DFT results

We ran OFR2 on Sn_{In} in La₆In₂NO (space group Fm3̄m, no. 225) (1 out of 8) (remark: doubtful: it includes the strain energy of another functional's geometry) and found that its ΔE_sub is -0.70 eV.

When the MgSeO₃(100) surface (space group Pnma, no. 62) (5.9 Å thick film) is calculated with GGA-PBEsol, the electron affinity (EA) is 3.32 eV.

We ran r2SCAN meta-GGA on a (110) slab of Ta₄VMo (roughly 9 Å in thickness, outermost V sites occupied by Ti) and found that its work function Φ is 4.78 eV.

When In₆AsSb₅ (space group P4mm, no. 99) is calculated with DFT-LDA (remark: doubtful), the D(E) averaged from about 0.4 eV below to about 0.4 eV above EF is 0.340 states/eV per atom.

We ran PET-OMAD-S (machine-learned potential) on IrCu₃Al₆ (space group P3m1, no. 156) (remark: without LO-TO splitting) and found that its top zone-centre optical mode is 376 cm⁻¹.

When the (11-20) surface of SrPdSb (space group P63/mmc) (4.5 Å film) is calculated with GGA-PBEsol, the E_surf is 0.87 J/m2.

We ran PET-OMAD-S (machine-learned potential) on Pd₅S₂ (space group C2/c, no. 15) (remark: without LO-TO splitting) and found that its top zone-centre optical mode is 332 cm⁻¹.

We ran GGA-PBEsol on LaMoN₂ (space group P4/mmm, no. 123) (remark: doubtful: it relaxed to a cell whose proportions differ from the given one's by over 8%) and found that its D(E) averaged from about 0.4 eV below to about 0.4 eV above EF is 0.342 states/eV per atom, its VRH shear modulus G is 123.2 GPa, its isotropic Young's modulus in the Voigt–Reuss–Hill (VRH) scheme is 305.7 GPa, its ν_VRH is 0.240, its longitudinal wave speed cL in a polycrystal is 6.792 km s⁻¹ and its S-wave velocity of the polycrystalline material is 3.970 km s⁻¹.

We ran TPSS on Pb_{Nb} (site 1 of 3) in TaNb₆C₂N₅ (space group P6̄m2, no. 187) (with 16.7% lead) and found that its D(E) averaged from about 0.4 eV below to about 0.4 eV above EF is 0.394 states/eV per atom.

When the CaRuRhAs₂(100) surface (space group I4̄m2, no. 119) (6.1 Å thick film) is calculated with GGA-PBEsol, the work function Φ is 4.07 eV.

We ran GGA-PBEsol on Ag_{Pd} in Ca₂PtPd (space group P4/mmm, no. 123) (1 out of 8) and found that its D(E) averaged from about 0.4 eV below to about 0.4 eV above EF is 0.287 states/eV per atom.

When Zn_{N} in AgBC₄N₄ (space group P4̄3m, no. 215) (1 out of 16) is calculated with GGA-PBEsol, the total spin magnetic moment of the cell is 1 μB and the largest local magnetic moment (spin contribution) is 0.665 μB.

When the Ga₂AlNP₂(100) surface (space group I4̄m2, no. 119) (3.6 Å thick film) is calculated with r2SCAN meta-GGA, the electron affinity (EA) is 3.92 eV.

We ran HSE06 hybrid DFT on the (110) surface of Pt2Pd3Cu (space group P4/mmm) (3.9 Å film) (remark: doubtful) and found that its D(E) averaged from about 0.2 eV below to about 0.2 eV above EF is 0.631 states/eV per atom.

When the Ta₃MoGa₂C₂(112̄0) surface (space group P3m1, no. 156) (7.7 Å thick film) is calculated with vdW-DF3-opt1 (remark: doubtful: it includes the strain energy of another functional's geometry), the E_surf is 2.84 J/m2.

We ran r2SCAN meta-GGA on Mn substituting for Mo in WMoSi2 (space group P4mm) (1 in 8) and found that its ΔE_sub is 0.95 eV.

When the Mg₅Y(101̄0) surface (space group R32, no. 155) (9.6 Å thick film) is calculated with MEAM (force field), the E_surf is 1.00 J/m2.

When Ta₂V₂Si₄AsP₃ (space group I4mm, no. 107) is calculated with HSE06 hybrid DFT, the D(E) averaged from about 0.4 eV below to about 0.4 eV above EF is 0.162 states/eV per atom and the energy of mixing ΔE_mix (reference states: TaVSi₂As₂ and TaVSi₂P₂, both in space group P4mm) is 18.41 meV per atom.

We ran BLYP on Pb_{Al} (next to 4 P) in Al₄NP₃ (space group Amm2, no. 38) (1 out of 24) (remark: doubtful: it includes the strain energy of another functional's geometry) and found that its ΔE_sub is 3.54 eV.

When Pb2Sn2S3Se (space group R-3m) is calculated with HSE06 hybrid DFT, the computed Eg is 0.23 eV.

When the NbRhAu(100) surface (space group I4mm, no. 107) (8.4 Å thick film) is calculated with HSE06 hybrid DFT, the computed Eg is 0.00 eV.

When Ba4As2O (space group I4mm) is calculated with N12-SX, the computed Eg is 1.22 eV.

When a neutral Ba vacancy in BaAg3Te3 (space group R-3) (28-atom cell, from the pure elements) is calculated with vdW-DF3-opt2 (remark: doubtful: it includes the strain energy of another functional's geometry), the energy of formation is 4.74 eV.

When the In₂S₃(100) surface (space group Imm2, no. 44) (11.8 Å thick film) is calculated with r2SCAN meta-GGA, the E_surf is 0.42 J/m2.

When a (100) slab of HfWSi (roughly 10 Å in thickness, outermost Hf sites occupied by Ta) is calculated with DFT-LDA, the work function Φ is 3.44 eV.

When Mo_{Cr} in Ta₃CrC₄ (space group P4/mmm, no. 123) (1 out of 4) is calculated with GGA-PBEsol, the D(E) averaged from about 0.4 eV below to about 0.4 eV above EF is 0.417 states/eV per atom, the spin polarization near the Fermi level is 15.67 %, the total spin magnetic moment of the cell is 4.954 μB and the largest local magnetic moment (spin contribution) is 1.733 μB.

When a neutral Mn-on-Pd antisite (site 1 of 4) in MnPd9Ni2 (space group P4/mmm) (48-atom cell) is calculated with r2SCAN meta-GGA (remark: doubtful: the cells may be in different spin or electronic states, so their differences needn't come from the stated change), the D(E) averaged from about 0.4 eV below to about 0.4 eV above EF is 0.858 states/eV per atom, the spin polarization near the Fermi level is -39.36 % and the total spin magnetic moment of the cell is 39.66 μB.

When the (010) surface of Cd4SSe3 (space group C2/m) (9.8 Å film) is calculated with MS0, the D(E) averaged from about 0.2 eV below to about 0.2 eV above EF is 0.158 states/eV per atom.

When W_{Nb} (q = 0) (site 2 of 5) in Nb₁₄WZn (space group P4/mmm, no. 123) (32-atom supercell, referenced to the pure elements) is calculated with PET-MAD-S 1.6 (machine-learned potential), the energy of formation is 0.06 eV.

When the (110) surface of TiWN (space group I41md) (4.5 Å film) is calculated with HSE06 hybrid DFT (remark: doubtful: it includes the strain energy of another functional's geometry), the E_surf is 3.08 J/m2.

We ran r2SCAN+rVV10 on the (100) surface of Ta7Mo (space group I4/mmm) (4.6 Å film) and found that its E_surf is 2.95 J/m2.

When the Y₄SnC₂Bi(112̄0) surface (space group P6̄m2, no. 187) (5.4 Å thick film) is calculated with r2SCAN+D3(BJ)-ATM (remark: doubtful: it includes the strain energy of another functional's geometry), the E_surf is 1.43 J/m2.